DFT results

ZnAu (space group P2$_1$3); r²SCAN; E$_{form}$ -0.2 eV per atom; vs expt.: ZnAu (Pm-3m): formation enthalpy = -0.239 eV/atom (298 K)
Ba$_3$H$_5$Cl (space group Cmcm); r²SCAN; E$_{form}$ -1.0 eV per atom